Calculated properties

antipolar Pbca-HfO2 with 3.12% of the host cations replaced by titanium, zero external stress, random alloy modelled by one Hf31TiO64 SQS | PBEsol (remark: not checked against measurements) | energy relative to the polar Pca21 phase: -16.0 meV per formula unit
nitrogen substituting for oxygen in amorphous indium gallium zinc oxide (In:Ga:Zn = 2:3:1), O position, pre-defect bond distances (Å): 1.86 (Ga), 2.05 (Zn), 2.10 (In), 2.30 (In) | r²SCAN (remark: a learned potential made the glass; not checked against measurements, and a related check on crystals missed; one site in one model) | reaction energy of filling the O vacancy (negative if favourable) (from ½N2, charge 0 when empty and -1 when filled, Fermi level at the conduction band minimum): 0.50 eV | reaction energy of filling the O vacancy (negative if favourable) (from ½N2, charge +2 when empty and -1 when filled, Fermi level at the conduction band minimum): 1.59 eV
thermal atomic layer deposition of CoSi2 from CoCl2, followed by SiH4 and then H2, on the Si-terminated CoSi2(111) surface, doses: 10 Pa for 2 s then 100 Pa for 10 s then 100 Pa for 10 s, with 5 s purges | a mean-field microkinetic model on r²SCAN+rVV10//rev-vdW-DF2 (worse than guessing on published processes) (remark: this model missed its lab check; growth from the precursor alone may be false; some by-products' volatility is assumed; saturation is unsure, as dense layers rebuild the surface; unlimited, CVD-like growth from an endless supply of gas; the amount may depend on the film's assumed reach) | net Co growth per cycle (300 °C): 38 atoms/nm² | net Si growth per cycle (300 °C): 77 atoms/nm² | net Co growth per cycle (400 °C): 35 atoms/nm² | net Si growth per cycle (400 °C): 70 atoms/nm²
Si-terminated C54-TiSi2(111) with an adlayer of N atoms, cell cross-section 1.36 nm^2 | r²SCAN+rVV10//rev-vdW-DF2 (remark: not checked against measurements; the surface itself rearranges; lies above a mixture of thinner and denser layers in rev-vdW-DF2) | mean formation energy per adsorbate (6.6 per nm², against N2(g)): -1.30 eV | mean formation energy per adsorbate (8.8 per nm², against N2(g)): -1.28 eV | mean formation energy per adsorbate (13.2 per nm², against N2(g)): -1.30 eV | mean formation energy per adsorbate (15.4 per nm², against N2(g)): -1.31 eV